Simulation summary

crystal  symmetry  system  method  lowest zone-center optical phonon frequency (negative if imaginary) [cm^-1]
InGaN2  P3m1  -1.5% uniaxial strain along [11-20]  GGA-PBEsol  103.6
LiSbS2  Pmmm, #47  -  PET-OMat-S (machine-learned potential)  -54.42
MoSnS4  P-6m2, #187  -  PBE+D3(BJ)  36.84
WP  P-6m2  -3% biaxial strain in the (0001) plane  PET-OMat-S (machine-learned potential)  375.3
ordered Ge0.75Si0.25  P-3m1, #164  uniaxially strained by +1.6% along [0001]  GFN1-xTB (tight binding)  47.16
TiW  Cmmm, #65  +0.8% biaxial strain parallel to (010)  GGA-PBE  142.9
2H-copper gallium oxide  -  +2% biaxial strain parallel to (0001)  GGA-PBEsol  51.29
RhAl3  Pm-3m, #221  uniaxially strained by +2% along [111]  GGA-PBEsol  110.5